Ir1 Mo1 Pt1 (Imm2) was studied in r2SCAN, where its total DOS at the Fermi energy calculated with SOC equals 0.73 per eV per atom.

Within r2SCAN+rVV10, Hf1 Na3 Pu2 Se6 (C2/m) is found to have a total DOS at the Fermi energy calculated with SOC of 0.52 per eV per atom.

Au2 Ca1 La3 (Pmc21) was studied in r2SCAN, where its total DOS at the Fermi energy calculated with SOC equals 0.97 per eV per atom.

Co3 Sc2 Sn1 (P63/mmc) was studied in r2SCAN, where its total DOS at the Fermi energy calculated with SOC equals 0.53 per eV per atom.

Cr1 P1 Pd4 Pt1 (P4/mmm) was studied in r2SCAN, where its total DOS at the Fermi energy calculated with SOC equals 0.46 per eV per atom.

Within r2SCAN, Au5 Ga2 Sr1 (Immm) is found to have a total DOS at the Fermi energy calculated with SOC of 0.38 per eV per atom.

Al2 Au1 Ba1 Pd1 (P4/nmm) was studied in r2SCAN, where its total DOS at the Fermi energy calculated with SOC equals 0.44 per eV per atom.

Within r2SCAN, Au3 Cu2 Ga1 (Cmmm) is found to have a total DOS at the Fermi energy calculated with SOC of 0.30 per eV per atom.

Within r2SCAN, VPt2 (Cmcm) is found to have a total DOS at the Fermi energy calculated with SOC of 0.66 per eV per atom and an E_coh (SOC) of 5.53 eV/atom.

Within r2SCAN, Fe1 Mo2 Pt1 (P4/mmm) is found to have a total DOS at the Fermi energy calculated with SOC of 0.70 per eV per atom.

BaCaZn2Sn2 (P-3m1) was studied in r2SCAN, where its total DOS at the Fermi energy calculated with SOC equals 0.10 per eV per atom.

InSnP14 (Pnma) was studied in r2SCAN, where its total DOS at the Fermi energy calculated with SOC equals 0.34 per eV per atom.

Hf4GaC2 (Cmcm) was studied in r2SCAN, where its total DOS at the Fermi energy calculated with SOC equals 0.42 per eV per atom.

LaYSbTe (R3m) was studied in r2SCAN+rVV10, where its total DOS at the Fermi energy calculated with SOC equals 0.42 per eV per atom.

Within r2SCAN+U, Ba3 Mo1 O15 Ta4 (P4/mbm) is found to have a total DOS at the Fermi energy calculated with SOC of 0.02 per eV per atom.

As1 Se1 Sn4 Te2 (P2/m) was studied in r2SCAN+rVV10, where its total DOS at the Fermi energy calculated with SOC equals 0.34 per eV per atom.

Within r2SCAN, Y2AuC (P63/mmc) is found to have a total DOS at the Fermi energy calculated with SOC of 0.63 per eV per atom.

Co2 Ir1 Ni3 (Cmmm) was studied in r2SCAN, where its total DOS at the Fermi energy calculated with SOC equals 0.60 per eV per atom and its E_coh (SOC) equals 4.90 eV/atom.

Within r2SCAN, Ir2 Y1 Zr3 (Pmc21) is found to have a total DOS at the Fermi energy calculated with SOC of 0.79 per eV per atom and an E_coh (SOC) of 6.39 eV/atom.

Within r2SCAN, Rh3Sn (P63/mmc) is found to have a total DOS at the Fermi energy calculated with SOC of 0.81 per eV per atom.

La2Cu2Sn3 (Cmcm) was studied in r2SCAN, where its total DOS at the Fermi energy calculated with SOC equals 0.24 per eV per atom.

O9 Sc1 Sr3 Ta2 (P-3m1) was studied in r2SCAN, where its total DOS at the Fermi energy calculated with SOC equals 0.21 per eV per atom.

Within r2SCAN, Hf4AuIn (P4/mmm) is found to have a total DOS at the Fermi energy calculated with SOC of 0.56 per eV per atom.

Within r2SCAN, Mg8CuAu2 (Immm) is found to have a total DOS at the Fermi energy calculated with SOC of 0.30 per eV per atom.

Au6 Mn2 Pt1 (C2/m) was studied in r2SCAN, where its total DOS at the Fermi energy calculated with SOC equals 0.30 per eV per atom.

Within r2SCAN, Al3 Hf2 N3 Ti4 (C2/c) is found to have a total DOS at the Fermi energy calculated with SOC of 0.43 per eV per atom and an E_coh (SOC) of 5.91 eV/atom.

Au6 Hf1 Nb2 (R-3m) was studied in r2SCAN, where its total DOS at the Fermi energy calculated with SOC equals 0.32 per eV per atom.

Hf2CrPt (P4/mmm) was studied in r2SCAN, where its total DOS at the Fermi energy calculated with SOC equals 0.66 per eV per atom and its E_coh (SOC) equals 5.68 eV/atom.

Within r2SCAN, BaAu4In2Ga (R-3m) is found to have a total DOS at the Fermi energy calculated with SOC of 0.33 per eV per atom.

Within r2SCAN, IrCu7Zn3 (Cm) is found to have a total DOS at the Fermi energy calculated with SOC of 0.33 per eV per atom and an E_coh (SOC) of 3.47 eV/atom.

Mo3 Nb2 W2 (C2/m) was studied in r2SCAN, where its total DOS at the Fermi energy calculated with SOC equals 0.47 per eV per atom.

Am1 Rb1 S2 (R-3m) was studied in r2SCAN+rVV10, where its total DOS at the Fermi energy calculated with SOC equals 0.59 per eV per atom.